DFT results

LAK on r2SCAN geometries predicts that the 84 O atoms in amorphous GaZnO_x (Ga/Zn = 1/2) (quenched, defect-free, sample ID 4) (remark: such values missed their lab check; a learned potential made the glass) has a mean size of the quadrupole coupling C_Q of ¹⁷O (over all) of 3.39 MHz, a mean size of the quadrupole coupling C_Q of ¹⁷O (over the 39 bonded to 3 metals) of 4.42 MHz and a mean size of the quadrupole coupling C_Q of ¹⁷O (over the 45 bonded to 4 metals) of 2.50 MHz.

r2SCAN with semicore states predicts that the 90 O atoms in amorphous GaZnO_x (Ga/Zn = 1/1) (quenched, defect-free, sample ID 3) (remark: such values missed their lab check; a learned potential made the glass) has a mean size of the quadrupole coupling C_Q of ¹⁷O (over all) of 4.24 MHz, a mean size of the quadrupole coupling C_Q of ¹⁷O (over the 63 bonded to 3 metals) of 4.96 MHz and a mean size of the quadrupole coupling C_Q of ¹⁷O (over the 27 bonded to 4 metals) of 2.55 MHz.

DFT (r2SCAN) predicts that an amorphous mixed oxide of indium, gallium and zinc in the atomic proportions 1:1:2 (pristine structure) (remark: such values missed their lab check; a learned potential made the glass) has a mean size of the quadrupole coupling C_Q of ¹⁷O (mean over 8 quenched samples) of 3.51 MHz, a mean size of the quadrupole coupling C_Q of ¹⁷O (lowest of 8 quenched samples) of 3.29 MHz, a mean size of the quadrupole coupling C_Q of ¹⁷O (highest of 8 quenched samples) of 3.67 MHz, a scatter (1σ) of the mean size of the quadrupole coupling C_Q of ¹⁷O (over 8 quenched samples) of 0.11 MHz, a mean size of the quadrupole coupling C_Q of ⁶⁷Zn (mean over 8 quenched samples) of 22.4 MHz and a mean size of the quadrupole coupling C_Q of ⁶⁷Zn (lowest of 8 quenched samples) of 20.1 MHz.

r2SCAN with semicore states predicts that the 99 O atoms in amorphous mixed oxide of indium, gallium and zinc in the atomic proportions 1:2:1 (quenched, defect-free, sample ID 6) (remark: such values missed their lab check; a learned potential made the glass) has a mean size of the quadrupole coupling C_Q of ¹⁷O (over all) of 4.36 MHz, a mean size of the quadrupole coupling C_Q of ¹⁷O (over the 71 bonded to 3 metals) of 5.00 MHz and a mean size of the quadrupole coupling C_Q of ¹⁷O (over the 28 bonded to 4 metals) of 2.74 MHz.